DFT results

MnRhGe in P-62m
functional: GGA-PBEsol
lattice parameter along the a axis: 6.478 Å
c-axis lattice parameter: 3.553 Å
mass per unit volume: 8.891 g/cc
mean distance to the closest neighbouring atom: 2.506 Å
smallest first-neighbour distance of rhodium: 2.438 Å
longest Rh bond length in the first coordination shell: 2.442 Å
experimental value: a = 6.55, c = 3.56 Å (C22 type)

IrNiO4 in Cmmm
functional: PBE+U
lattice parameter along the a axis: 6.343 Å
lattice parameter b: 6.563 Å
c-axis lattice parameter: 3.117 Å

InBP2 in R3m, (0001)-plane biaxial strain: -1.2%
functional: GGA-PBE
lattice parameter along the a axis: 3.639 Å
c-axis lattice parameter: 19.03 Å
mass per unit volume: 4.283 g/cc
mean distance to the closest neighbouring atom: 2.129 Å
smallest first-neighbour distance of phosphorus: 1.941 Å
longest P bond length in the first coordination shell: 2.185 Å

L10 NiCu
functional: GGA-PBEsol
lattice parameter along the a axis: 2.468 Å
c-axis lattice parameter: 3.544 Å
mass per unit volume: 9.403 g/cc
mean distance to the closest neighbouring atom: 2.468 Å
shortest interatomic distance involving Ni: 2.468 Å